With HSE06 hybrid DFT, we obtain for a (010) slab of Pd4Au5 (#71) (8.5 Å thick film) (remark: doubtful: it includes the strain energy of another functional's geometry) a surface formation energy of 1.4 J/m2.

Calculations on the (001) surface of BaScTe3 (C2/m) (8.1 Å film) with WC yield an E_vac − E_CBM of 4.1 eV.